formula; case; method; remark; result
WF6 on trimethylsilylated α-cristobalite SiO2(101) (2.4 OSiMe3 and 2.4 OH per nm²); adsorbed without dissociation, 0.61/nm²; r2SCAN+rVV10; "not checked against measurements; one of several forms of this termination"; ΔE_ads (negative means binding) -0.37 eV
SiO adsorbed on Mo(110) precovered with 16.9 Si per nm²; 1.12 nm² cell; r2SCAN+rVV10//rev-vdW-DF2; the same calculation in rev-vdW-DF2 missed its lab check on clean surfaces; "binding energy to the surface (negative if bound) -2.23 eV; change in adsorption energy relative to the clean surface (positive = weaker binding) 1.56 eV"
hydroxylated α-Al2O3(0001) (15.3 bridging OH per nm²) with adsorbed Mn2(CO)10; adsorbed without dissociation, 0.73/nm²; rev-vdW-DF2//r2SCAN+rVV10; not checked against measurements; ΔE_ads (negative means binding) -0.51 eV
aniline adsorbed on GaN(0001), with OH on three in four of the top Ga atoms and H2O on the rest; coverage 0.95 per nm², intact; ωB97M-V//r2SCAN+rVV10; "not checked against measurements; the slab has an unscreened polarization field; the surface is metastable, as it has a lower form; at best metastable, as a reacted form is lower in r2SCAN+rVV10"; ΔE_ads (negative means binding) -0.72 eV
MeOH adsorbed on TiN(111), with a full layer of NH in the places of the next N; adsorbed without dissociation, 1.08/nm²; rev-vdW-DF2; "not checked against measurements; an idealized termination"; ΔE_ads (negative means binding) -0.36 eV
GeH4 on fluorinated m-HfO2(001) (7.6 bridging F/nm²); adsorbed without dissociation, 0.95/nm²; RPBE-D3//r2SCAN+rVV10; "not checked against measurements; one of several forms of this termination; the surface is metastable, as it has a lower form"; ΔE_ads (negative means binding) -0.34 eV
pyridine adsorbed on Si(100)-(2×1), with one H on each dimer atom; adsorbed without dissociation, 0.85/nm²; RPA+rSE@PBEsol//r2SCAN+rVV10; not checked against measurements; ΔE_ads (negative means binding) -0.31 eV
IrF6 adsorbed on Ir(111) precovered with 3.9 NH per nm²; 1.03 nm² cell; r2SCAN+rVV10//rev-vdW-DF2; "the same calculation in rev-vdW-DF2 missed its lab check on clean surfaces; the layer has a lower arrangement that the search missed; the search may have missed a lower arrangement of the layer"; "binding energy to the surface (negative if bound) -3.61 eV; change in adsorption energy relative to the clean surface (positive = weaker binding) -0.70 eV"
NEt3 adsorbed on β-Si3N4(0001) with 6.0 F and 6.0 NH per nm²; adsorbed without dissociation, 0.67/nm²; r2SCAN+rVV10; not checked against measurements; ΔE_ads (negative means binding) -0.66 eV
Ta(NMe2)5 adsorbed on bare C54-TiSi2(001); adsorbed without dissociation, 0.64/nm²; r2SCAN+rVV10; "not checked against measurements; the thin slab distorts; the surface is metastable, as it has a lower form; at best metastable, as a reacted form is lower in r2SCAN+rVV10"; ΔE_ads (negative means binding) -1.59 eV
H2O2 on hydroxylated bixbyite Y2O3(111) with 3.1 bridging OH per nm²; adsorbed without dissociation, 0.52/nm²; ωB97M-V//r2SCAN+rVV10; "not checked against measurements; at best metastable, as a reacted form is lower in r2SCAN+rVV10; a bond of the surface opens"; ΔE_ads (negative means binding) -1.38 eV
atomic Br adsorbed on H-covered Ru(0001) (1 ML H in fcc sites); 0.99 adsorbates per nm²; RPBE; "not checked against measurements; a bond of the surface opens"; "ΔE_ads (negative means binding) -1.74 eV; ΔE_ads relative to ½ Br2(g) -0.62 eV"
H2S adsorption on chlorinated rutile-phase TiO2(110) (2.6 Cl_t and 2.6 Cl_br per nm²); adsorbed without dissociation, 0.87/nm²; rev-vdW-DF2//r2SCAN+rVV10; "not checked against measurements; depends on the slab's thickness"; ΔE_ads (negative means binding) -0.81 eV
InMe3 adsorbed on Si0.5Ge0.5(100)-(2×1), with one Cl on each dimer atom; adsorbed without dissociation, 0.82/nm²; rev-vdW-DF2//r2SCAN+rVV10; "not checked against measurements; partly dissociated, with a bond stretched by over 18%; one random arrangement of the alloy; at best metastable, as a reacted form is lower in r2SCAN+rVV10; a bond of the surface opens"; ΔE_ads (negative means binding) -0.49 eV
atomic H adsorbed on Ge(110), with one H on each top Ge atom; 0.74 adsorbates per nm²; ωB97M-V//r2SCAN+rVV10; "not checked against measurements; at best metastable, as a reacted form is lower in r2SCAN+rVV10; a bond of the surface opens"; "ΔE_ads (negative means binding) -0.97 eV; ΔE_ads relative to ½ H2(g) 1.38 eV"
SiMe(NMe2)3 adsorbed on bare Cu(111); coverage 1.14 per nm², intact; r2SCAN+rVV10; this method missed its lab check; ΔE_ads (negative means binding) -1.00 eV
SiO adsorbed on the Ni/Si termination of NiSi(111); -; RPBE//rev-vdW-DF2; the same calculation in rev-vdW-DF2 missed its lab check; "binding energy to the surface (negative if bound) -2.65 eV; ΔE_f (vs. H2O(g), SiH4(g), H2(g)) -1.29 eV"
Al(dmap)(CH3)2 adsorbed on Al-terminated θ-CuAl2(001); dmap: 1-dimethylamino-2-propoxide; r2SCAN+rVV10//rev-vdW-DF2; the same calculation in rev-vdW-DF2 missed its lab check; "binding energy to the surface (negative if bound) -1.79 eV; formation energy (reference states: Al(s), CH4(g), H2O(g), NH3(g), H2(g)) 3.00 eV"
SiH2I2 adsorbate on a hydroxylated monoclinic ZrO2(-111) surface with a bridging OH coverage of 4.5 per nm²; adsorbed without dissociation, 0.75/nm²; HSE06-D3//r2SCAN+rVV10; "not checked against measurements; at best metastable, as a reacted form is lower in r2SCAN+rVV10; a bond of the surface opens"; ΔE_ads (negative means binding) -2.51 eV
CO adsorbed on W(110); -; r2SCAN+rVV10//rev-vdW-DF2; the same calculation in rev-vdW-DF2 missed its lab check; "binding energy to the surface (negative if bound) -2.33 eV; ΔE_f (vs. CH4(g), H2O(g), H2(g)) 0.74 eV"
EtCOOH adsorbed on 4H-SiC(0001), with one OH on each top Si atom; adsorbed without dissociation, 1.02/nm²; ωB97M-V//r2SCAN+rVV10; "not checked against measurements; an idealized termination"; ΔE_ads (negative means binding) -0.65 eV
Mo(CO)6* on Si-terminated Mo3Si(110); -; optB88-vdW//rev-vdW-DF2; the same calculation in rev-vdW-DF2 missed its lab check; "binding energy to the surface (negative if bound) -0.53 eV; formation energy referenced to solid Mo and gas-phase CH4, H2O and H2 10.20 eV"
SiCl2 adsorbed on Rh(111); -; r2SCAN+rVV10//rev-vdW-DF2; "the same calculation in rev-vdW-DF2 missed its lab check; the slab's lower magnetic state isn't used"; "binding energy to the surface (negative if bound) -4.01 eV; ΔE_f (vs. HCl(g), SiH4(g), H2(g)) -3.92 eV"
ZrF4 adsorbed on Si-terminated ZrSi2(021) (axes c < a < b); -; rev-vdW-DF2; this method missed its lab check; "binding energy to the surface (negative if bound) -1.19 eV; formation energy referenced to solid Zr and gas-phase HF and H2 -7.59 eV"